| crystal | case | functional | remark | result |
|---|---|---|---|---|
| the aqueous cleavage of the Ge-Ge bond of Ge(OH)2-Ge on an edge of a ten-atom cage cut from germanium and capped with H, as on a (100) face (a cluster model of germanium) by HF2⁻ | 3 further explicit waters, etchant at 1 mol/L, associative path | ωB97M-V/C-PCM//B3LYP-D4 | this method missed its lab check; ωB97M-V's barriers for Ge and SiGe are far above those from measured etch rates | free energy of activation ΔG_act (25 °C, max. rise from reactants or any prior minimum) 112.4 kJ/mol; log10(k_Eyring/s⁻¹) per bond at 25 °C with 1 mol/L etchant -6.9 |
| H3PO4-mediated Si–O bond hydrolysis in Si(OSiH3)(OH)2–OH (SiO2 cluster model) in water | 3 additional explicit H₂O, etchant at 1 mol L⁻¹, associative reaction path | ωB97M-V/C-PCM//B3LYP-D4 | this method missed its lab check | free energy of activation ΔG_act (25 °C, max. rise from reactants or any prior minimum) 88.8 kJ/mol; log10(k_Eyring/s⁻¹) per bond at 25 °C with 1 mol/L etchant -2.8 |
| the aqueous cleavage of the Si-O bond of SiF3-OHf(OH)3 (a cluster model of a silicate of Hf) by water | 3 further explicit waters, in pure water, associative path | LC-ωPBE-D3(BJ)/SMD//B3LYP-D4 | this method missed its lab check; the metal has fewer neighbors than in many solids, so may react far more easily than its film; the metal may hold too few waters; forms with a further bridge, which can be much lower, were left out | free energy of activation ΔG_act (25 °C, max. rise from reactants or any prior minimum) 47.3 kJ/mol; log10 of the Eyring rate constant per bond (s⁻¹) in pure water at 25 °C 4.5 |
| the aqueous cleavage of the Si-Si bond of Si(OH)3-SiH2SiH3 (a cluster model of silicon) by water | 3 further explicit waters, in pure water, associative path | DLPNO-CCSD(T)/CBS//B3LYP-D4 plus ωB97M-V/SMD solvation | this method missed its lab check | free energy of activation ΔG_act (25 °C, max. rise from reactants or any prior minimum) 102.8 kJ/mol; log10 of the Eyring rate constant per bond (s⁻¹) in pure water at 25 °C -5.2 |
| cleavage of the Si–H bond in the SiH2(GeH3)–H cluster model of SiGe by NH2O⁻ in aqueous solution | 3 additional explicit H₂O, etchant at 1 mol L⁻¹, associative reaction path | ωB97M-V/C-PCM//B3LYP-D4 | this method missed its lab check | free energy of activation ΔG_act (25 °C, max. rise from reactants or any prior minimum) 71.3 kJ/mol; log10(k_Eyring/s⁻¹) per bond at 25 °C with 1 mol/L etchant 0.3 |
| ring opening of Si(OH)2O(SiH2O), a cluster model of strained SiO2, by OH⁻ in aqueous solution at the Si–O bond of Si(OH)2-O | with 3 extra explicit solvent waters and 1 molar etchant, a second alternative (associative) to the lowest-lying pathway found | DLPNO-CCSD(T)/CBS//B3LYP-D4 plus ωB97M-V/SMD solvation | this method missed its lab check | free energy of activation ΔG_act (25 °C, max. rise from reactants or any prior minimum) 48.6 kJ/mol |
| aq. H2O2 oxidation of GeH2(SiH3)-SiH3 (Ge-Si bond, SiGe cluster model) | 6 additional explicit water molecules, 1 M etchant, stepwise oxidation | ωB97M-V/SMD//B3LYP-D4 | this method missed its lab check; a lower path may exist; ωB97M-V's barriers for Ge and SiGe are far above those from measured etch rates | free energy of activation ΔG_act (25 °C, max. rise from reactants or any prior minimum) 124.8 kJ/mol; log10(k_Eyring/s⁻¹) per bond at 25 °C with 1 mol/L etchant -9.1; Eyring log(k2/M⁻¹ s⁻¹) per bond at 25 °C and infinite dilution -9.1 |
| aqueous-phase attack of the H2F3⁻ ion that cleaves the Si–N bond of Si(NH2)2(OH)-NH2 (a cluster representing silicon nitride) | 3 additional explicit H₂O, etchant at 1 mol L⁻¹, associative reaction path | LC-ωPBE-D3(BJ)/SMD//B3LYP-D4 | this method missed its lab check; ωB97M-V's Si-N barriers are far below those from measured etch rates | Gibbs energy of activation at 25 °C taken as the largest increase from the reactants or any preceding minimum on or off the reaction path 36.1 kJ/mol; log10(k_Eyring/s⁻¹) per bond at 25 °C with 1 mol/L etchant 6.5 |
| neutral Si–O bond hydrolysis in SiF3–OSi(OH)3 (SiO2 cluster model) in water | associative path, 1 extra explicit water, pure water | PBE0-D3(BJ)/SMD//B3LYP-D4 | this method missed its lab check; the vibrations don't confirm a saddle | free energy of activation ΔG_act (25 °C, max. rise from reactants or any prior minimum) 49.9 kJ/mol; log10 of the Eyring rate constant per bond (s⁻¹) in pure water at 25 °C 4.0 |
| the aqueous cleavage of the Si-Si bond of Si(SiH3)3-SiH3 (a cluster model of silicon) by HF with H3O⁺ | 3 further explicit waters, etchant at 1 mol/L, its parts already together, direct path with no adduct | ωB97M-V/C-PCM//B3LYP-D4 | this method missed its lab check | free energy of activation ΔG_act (25 °C, max. rise from reactants or any prior minimum) 193.1 kJ/mol; decadic logarithm of the Eyring–Polanyi rate per bond in s⁻¹ at 25 °C with the pre-formed etchant complex at 1 mol dm⁻³ -21.0 |
| Si–H bond cleavage in Si(OH)3-H by NH2O⁻ in aqueous solution | 3 additional explicit H₂O, etchant at 1 mol L⁻¹, associative reaction path | PBE0-D3(BJ)/SMD//B3LYP-D4 | this method missed its lab check | free energy of activation ΔG_act (25 °C, max. rise from reactants or any prior minimum) 69.9 kJ/mol; log10(k_Eyring/s⁻¹) per bond at 25 °C with 1 mol/L etchant 0.6 |
| the aqueous cleavage of the Si-O bond of Si-OH at a corner of the cube Si8O12, whose other corners bear H (a cluster model of SiO2) by water (helped by H3PO4) | 3 further explicit waters, etchant at 1 mol/L, associative path | PBE0-D3(BJ)/SMD//B3LYP-D4 | this method missed its lab check | free energy of activation ΔG_act (25 °C, max. rise from reactants or any prior minimum) 79.3 kJ/mol; log10(k_Eyring/s⁻¹) per bond at 25 °C with 1 mol/L etchant -1.1 |
| cleavage of the Hf–O bond of Hf(OSiH3)2(OH)–OSiH3, a molecular model of hafnium silicate, by H2O2 in aqueous solution with retention of the O–O linkage | 3 additional explicit water molecules, 1 M etchant, pathway in which the metal first binds the incoming group | PBE0-D3(BJ)/SMD//B3LYP-D4 | this method missed its lab check; the metal has fewer neighbors than in many solids, so may react far more easily than its film; the metal may hold too few waters; ωB97M-V's barriers on metals are below measured ones; forms with a further bridge, which can be much lower, were left out | free energy of activation ΔG_act (25 °C, max. rise from reactants or any prior minimum) 51.1 kJ/mol; log10(k_Eyring/s⁻¹) per bond at 25 °C with 1 mol/L etchant 3.8 |
| the aqueous cleavage of the Si-O bond of Si(OH)3-OSi(OSiH3)3 (a cluster model of SiO2) by water | 3 further explicit waters, in pure water, an alternative to the lowest path found, associative path | LC-ωPBE-D3(BJ)/SMD//B3LYP-D4 | this method missed its lab check | free energy of activation ΔG_act (25 °C, max. rise from reactants or any prior minimum) 76.1 kJ/mol |
| OH⁻-induced rupture of the Si–Si bond in the model SiGe cluster SiF3-Si(SiH3)2GeH3 in water | 3 extra explicit H2O, [etchant] = 1 M, associative alternative to the lowest pathway found | LC-ωPBE-D3(BJ)/SMD//B3LYP-D4 | this method missed its lab check; rough, as a constrained structure stands in for a saddle | free energy of activation ΔG_act (25 °C, max. rise from reactants or any prior minimum) 60.0 kJ/mol |
| the aqueous cleavage of the Si-N bond of Si(NH2)3-NH2 (a cluster model of silicon nitride) by water | 6 further explicit waters, in pure water, associative path | PBE0-D3(BJ)/SMD//B3LYP-D4 | this method missed its lab check; ωB97M-V's Si-N barriers are far below those from measured etch rates | free energy of activation ΔG_act (25 °C, max. rise from reactants or any prior minimum) 65.1 kJ/mol; log10 of the Eyring rate constant per bond (s⁻¹) in pure water at 25 °C 1.4 |
| aq. H2O2 oxidation of In(OH)2(H2O)-PH2 (In-P bond, InP cluster model) | 3 additional explicit water molecules, 1 M etchant, stepwise oxidation, alternative to the lowest pathway found | r2SCAN-D4/SMD//B3LYP-D4 | this method missed its lab check; the metal has fewer neighbors than in many solids, so may react far more easily than its film; the metal may hold too few waters; ωB97M-V's barriers on metals are below measured ones | free energy of activation ΔG_act (25 °C, max. rise from reactants or any prior minimum) 73.5 kJ/mol |
| Si–H bond-breaking reaction of silicon with HF in aqueous media (cluster model: SiH(SiH3)2–H) | microsolvated with 1 extra H2O, 1 mol·L⁻¹ etchant, adduct-free direct route | ωB97M-V/SMD//B3LYP-D4 | this method missed its lab check | free energy of activation ΔG_act (25 °C, max. rise from reactants or any prior minimum) 146.5 kJ/mol; log10(k_Eyring/s⁻¹) per bond at 25 °C with 1 mol/L etchant -12.9; Eyring log(k2/M⁻¹ s⁻¹) per bond at 25 °C and infinite dilution -12.9 |
| aqueous Y-O scission with H3PO4 as the etching species (Y(OH)2(H2O)-OY(OH)2(H2O) cluster for Y2O3) | 3 additional explicit water molecules, 1 M etchant, pathway in which the metal first binds the incoming group | ωB97M-V/C-PCM//B3LYP-D4 | this method missed its lab check; the metal has fewer neighbors than in many solids, so may react far more easily than its film; the metal may hold too few waters; ωB97M-V's barriers on metals are below measured ones; forms with a further bridge, which can be much lower, were left out | Gibbs energy of activation at 25 °C taken as the largest increase from the reactants or any preceding minimum on or off the reaction path 67.4 kJ/mol; log10(k_Eyring/s⁻¹) per bond at 25 °C with 1 mol/L etchant 1.0 |
| F⁻ attack on a GaF2(H2O)-NHGa(OH)2(H2O) cluster representing GaN with Ga–N bond rupture in aqueous medium | 3 additional explicit water molecules, 1 M etchant, pathway in which the metal first binds the incoming group | r2SCAN-D4/SMD//B3LYP-D4 | this method missed its lab check; the metal has fewer neighbors than in many solids, so may react far more easily than its film; the metal may hold too few waters; ωB97M-V's barriers on metals are below measured ones; forms with a further bridge, which can be much lower, were left out | free energy of activation ΔG_act (25 °C, max. rise from reactants or any prior minimum) 59.2 kJ/mol; log10(k_Eyring/s⁻¹) per bond at 25 °C with 1 mol/L etchant 2.4 |
| aqueous cleavage of the Si-Si bond of SiF3-SiH2PH2 (a cluster model of phosphorus-doped silicon) by OH⁻ | 3 extra explicit H2O, [etchant] = 1 M, associative alternative to the lowest pathway found | LC-ωPBE-D3(BJ)/SMD//B3LYP-D4 | this method missed its lab check; rough, as a constrained structure stands in for a saddle | free energy of activation ΔG_act (25 °C, max. rise from reactants or any prior minimum) 85.5 kJ/mol |
| F⁻ attack on an AlF2(H2O)-NHAl(OH)2(H2O) cluster representing AlN with Al–N bond rupture in aqueous medium | 3 additional explicit water molecules, 1 M etchant, pathway in which the metal first binds the incoming group | PBE0-D3(BJ)/SMD//B3LYP-D4 | this method missed its lab check; the metal has fewer neighbors than in many solids, so may react far more easily than its film; the metal may hold too few waters; ωB97M-V's barriers on metals are below measured ones; forms with a further bridge, which can be much lower, were left out | free energy of activation ΔG_act (25 °C, max. rise from reactants or any prior minimum) 40.9 kJ/mol; log10(k_Eyring/s⁻¹) per bond at 25 °C with 1 mol/L etchant 5.6 |
| aqueous W-O scission with H3PO4 as the etching species (WO2(OH)-OWO2OH cluster for WO3) | 4 additional explicit water molecules, 1 M etchant, pathway in which the metal first binds the incoming group | PBE0-D3(BJ)/SMD//B3LYP-D4 | this method missed its lab check; B3LYP-D4 and ωB97M-V disagree, so the saddle may be misplaced; the metal has fewer neighbors than in many solids, so may react far more easily than its film; the metal may hold too few waters; ωB97M-V's barriers on metals are below measured ones; forms with a further bridge, which can be much lower, were left out | free energy of activation ΔG_act (25 °C, max. rise from reactants or any prior minimum) 43.1 kJ/mol; log10(k_Eyring/s⁻¹) per bond at 25 °C with 1 mol/L etchant 5.2 |
| aqueous-phase attack of the H2PO4⁻ ion that cleaves the Si–N bond of Si(OH)F2-NHSiH3 (a cluster representing silicon nitride) | 3 additional explicit H₂O, etchant at 1 mol L⁻¹, associative reaction path | LC-ωPBE-D3(BJ)/SMD//B3LYP-D4 | this method missed its lab check; ωB97M-V's Si-N barriers are far below those from measured etch rates | free energy of activation ΔG_act (25 °C, max. rise from reactants or any prior minimum) 21.3 kJ/mol; log10(k_Eyring/s⁻¹) per bond at 25 °C with 1 mol/L etchant 9.1 |